{"formula": "low-density amorphous InGaZnO₄ (5.24 g/cm³)", "case": "O atom (bonded to 1 Ga and 3 Zn; 2.77 Å from the defect) at an O vacancy holding one H (charge +1; as H on metal; the missing O was bonded to 1 In, 1 Ga and 1 Zn; nearest metals Ga at 1.5 Å, Zn at 2.4 Å, In at 3.3 Å, Zn at 3.4 Å and Zn at 3.4 Å)", "xc": "r²SCAN", "remark": "not checked against measurements; a learned potential made the glass; without the cell's charged background, about 0.2 eV higher per unit of positive charge; with the core hole its sign may differ", "initial-state O 1s core-level shift (CLS) from the mean O binding energy in the defect-free film [eV]": 0.45, "initial-state O 1s core-level binding energy shift relative to the same atom in the defect-free structure [eV]": 0.34}